At the r2SCAN+rVV10 level, C6H2Cl4InN2S4 [Cmcm] shows a hole mass along the a-axis of 9.2 m_0, a hole effective mass along the c axis of 15 m_0 and an effective mass of holes in the b direction of 16 m_0. At the r2SCAN+rVV10 level, AcTl2SbTe4 [P2/m] shows an effective mass of holes at 3° to the ab-plane normal of 0.25 m_0, an effective mass of holes in the b direction of 0.30 m_0 and a valence-band hole effective mass at an angle of 3° to a of 0.34 m_0. According to DFT-r2SCAN, LiAgAl2Se4 [I-4] has a mh (∥ ab) of 1.7 m_0 and a hole effective mass along the c axis of 3.6 m_0. At the DFT-r2SCAN level, copper tantalum oxide (CuTaO3) [R-3] shows a mh (∥ ab) of 7.9 m_0 and a hole effective mass along the c axis of 20 m_0. According to r2SCAN+rVV10, C11H12O5 [P-1] has a hole effective mass along a direction 22° from [1−11] of 21 m_0, a mh* (16° from b*) of 28 m_0 and a hole effective mass along a direction 14° from [10−1] of 49 m_0. At the DFT-r2SCAN level, ScNbIr2Bi2 [Pmn21] shows a hole mass along the a-axis of 0.24 m_0 and a hole effective mass along the c axis of 0.75 m_0. At the r2SCAN+U level, Na2Fe3Cl8 [R-3] shows a mh (∥ ab) of 12 m_0. According to r2SCAN+rVV10, PmTlGeCl6 [P-31c] has a mh (∥ ab) of 1.3 m_0 and a hole effective mass along the c axis of 1.0 m_0. According to DFT-r2SCAN, barium neodymium ruthenium oxide (Ba3NdRu2O9) [P63/m] has a mh (∥ ab) of 12 m_0 and a hole effective mass along the c axis of 12 m_0. According to r2SCAN+rVV10, CsTlNbCl6 [C2/c] has an effective mass of holes in the b direction of 3.2 m_0 and a mh* (⊥ bc plane) of 3.8 m_0. According to r2SCAN+U, Ruddlesden-Popper Sr3Fe2O6 [I4/mmm] has a mh (∥ ab) of 0.85 m_0. At the r2SCAN+rVV10 level, silver telluride (Ag2Te) [P-3m1] shows a mh (∥ ab) of 0.46 m_0 and a hole effective mass along the c axis of 3.8 m_0. Measurements on Ag2Te (β, Fm-3m) find a hole mass of 1.5 m_e. According to r2SCAN+rVV10, sodium lithium neptunium selenide (NaLiNpSe3) [P21/m] has an effective mass of holes in the b direction of 2.3 m_0, a hole effective mass along a direction 10° from [101] of 7.6 m_0 and a valence-band hole effective mass at an angle of 25° to a of 25 m_0. According to DFT-r2SCAN, BaRb2P2O7 [R32] has a mh (∥ ab) of 4.1 m_0. According to DFT-r2SCAN, Ta2La3N5Se2 [I4/mmm] has a mh (∥ ab) of 0.31 m_0 and a hole effective mass along the c axis of 2.5 m_0. At the DFT-r2SCAN level, dysprosium aluminum carbide (DyAl3C3) [P63/mmc] shows a mh (∥ ab) of 1.0 m_0 and a hole effective mass along the c axis of 0.15 m_0. At the r2SCAN+rVV10 level, C8H7IO [Cc] shows an effective mass of holes in the b direction of 2.9 m_0, an effective mass of holes at 12° to the c-axis of 3.4 m_0 and a mh* (12° from a*) of 13 m_0. According to DFT-r2SCAN, lithium silver zinc fluoride (Li2AgZnF6) [P1] has a hole effective mass along a direction 4° from [01−1] of 4.7 m_0, a mh* (27° from a*) of 7.7 m_0 and a hole effective mass along a direction 19° from [1−1−1] of 11 m_0. At the DFT-r2SCAN level, Cs2Au2Hg [C2/c] shows a hole effective mass along a direction 17° from [10−1] of 0.29 m_0, an effective mass of holes in the b direction of 0.55 m_0 and a hole effective mass along a direction 2° from [101] of 1.1 m_0. At the DFT-r2SCAN level, MgCuSi4O10 [P4/ncc] shows a mh (∥ ab) of 4.2 m_0. At the r2SCAN+rVV10 level, rubidium copper protactinium telluride (RbCuPaTe3) [Cmcm] shows a hole mass along the a-axis of 46 m_0. At the DFT-r2SCAN level, sodium scandium fluoride (NaScF4) [P31] shows a mh (∥ ab) of 49 m_0 and a hole effective mass along the c axis of 19 m_0. According to DFT-r2SCAN, calcium magnesium nitride (Ca7Mg2N6) [C2/m] has a hole effective mass along a direction 3° from [101] of 1.9 m_0, an effective mass of holes in the b direction of 3.2 m_0 and a hole effective mass along a direction 6° from [10−1] of 6.7 m_0. According to DFT-r2SCAN, francium strontium tantalum oxide (FrSr2Ta3O10) [P4/mmm] has a mh (∥ ab) of 2.3 m_0 and a hole effective mass along the c axis of 4.2 m_0. At the r2SCAN+U level, Fr2NiF4 [I4/mmm] shows a mh (∥ ab) of 4.7 m_0. According to r2SCAN+U, cesium manganese fluoride (CsMn2F6) [Imma] has an effective mass of holes in the b direction of 0.88 m_0, a hole effective mass along the c axis of 0.91 m_0 and a hole mass along the a-axis of 1.4 m_0. At the DFT-r2SCAN level, monticellite (MgCaSiO4) shows a hole mass along the a-axis of 3.7 m_0, an effective mass of holes in the b direction of 4.7 m_0 and a hole effective mass along the c axis of 8.9 m_0. According to DFT-r2SCAN, Ru2Ba5O9Cl2 [P63/mmc] has a mh (∥ ab) of 6.6 m_0. According to r2SCAN+rVV10, UO2(SeO3) [P21/m] has an effective mass of holes in the b direction of 1.8 m_0, a hole effective mass along a direction 12° from [101] of 3.3 m_0 and a [10−1] hole mass of 6.8 m_0. At the r2SCAN+U+rVV10 level, mercury manganese iodide (HgMnI2) [R-3m] shows a mh (∥ ab) of 1.6 m_0 and a hole effective mass along the c axis of 1.7 m_0. At the r2SCAN+rVV10 level, BaSb2S4 [Cmcm] shows a hole mass along the a-axis of 0.47 m_0, a hole effective mass along the c axis of 0.58 m_0 and an effective mass of holes in the b direction of 0.73 m_0. According to DFT-r2SCAN, CaGa2GeO6 [C2/c] has a hole effective mass along a direction 23° from [101] of 5.5 m_0, a hole effective mass along a direction 2° from [10−1] of 13 m_0 and an effective mass of holes in the b direction of 34 m_0.